First-principles data

We ran r2SCAN on Sc2AuGa3 (P3m1, trigonal) and found that its formation energy is -0.75 eV/atom.

When In6P3NSb2 (P3m1) is calculated with r2SCAN+rVV10 (remark: doubtful: it includes the strain energy of another functional's geometry), the formation energy is -0.09 eV/atom.